First-principles data

vdW-DF-cx gives the (110) surface of cubic TiPdNiAl in F4̄3m, #216 (6.4 Å film) (remark: doubtful) an average DOS within approximately ±0.2 eV of the Fermi level of 0.613 states/eV per atom.